Simulation summary

Formula, Symmetry, Case, Functional, Remark, Work function [eV]
VLuS6, Pm, "two-dimensional crystal, layer count 2", vdW-DF-C09, doubtful, 4.81